r2SCAN predicts that hexagonal NaInBiH in P6_3mc has a theoretical band-gap energy of 0.43 eV. MEAM (force field) predicts that trigonal CoMn in P3m1 (-2.4% (10-10) biaxial strain) has an atomic volume of 11.3 Å3/atom. mBEEF predicts that orthorhombic Li2Pt2Ga in Immm (remark: doubtful: it includes the strain energy of another functional's geometry) has an E_f of -0.70 eV atom⁻¹. r2SCAN predicts that tetragonal Ca2CdH6 in I4/mmm has a mass per unit volume of 3.217 g cm⁻³, an average distance from each atom to its closest neighbor of 2.079 Å, a lattice parameter a of 3.954 Å, a cell parameter along the c axis of 13.11 Å and a Ca-site bond length averaged over the 4 nearest neighbours of 2.279 Å. PBEsol gives tetragonal CdPbTe2 in P4/mmm a bulk elastic modulus of 49 GPa. vdW-DF-cx predicts that triclinic Sc2W2BC2 in P1 (remark: doubtful: it includes the strain energy of another functional's geometry) has an E_f of -0.44 eV atom⁻¹. PBEsol gives hexagonal Ni7Pd2 in P-62m an E_f of 0.13 eV atom⁻¹. vdW-DF-cx gives Mg2CdZnO4 in P3m1 (+1.2% biaxial strain in the (0001) plane) a theoretical band-gap energy of 0.82 eV. DD-r2SCANH gives trigonal Sr2SeI2 in P-3m1 a theoretical minimum direct energy gap of 5.368 eV and a median ħω of optical transitions of 8.685 eV. r2SCAN+D3(BJ) gives monoclinic C2H12F6N2Si in C2/c (pressurized to 3 GPa) (remark: without LO-TO splitting) a highest phonon wavenumber at q = 0 (without LO–TO splitting) of 3473 cm-1. PBEsol predicts that orthorhombic Zr2Ru3CoSi2Ge in Amm2 has an E_f of -0.65 eV atom⁻¹. rev-vdW-DF2 gives AsSe in P21/c (-1% uniaxial strain along [010]) an electron effective mass of 0.54 mₑ.